DFT results

| Compound | Symmetry | Functional | Remark | Result |
|---|---|---|---|---|
| La27RuIr17 | P1, #1 | r2SCAN meta-GGA | the magnetic order is undecided | largest local moment 0.02 μB; magnetic polarization J 0.01 T; absolute value of the spin polarization at EF 20 % |
| WTc2Si | Fm-3m, #225 | r2SCAN meta-GGA | - | computed band-gap energy 0.0 eV |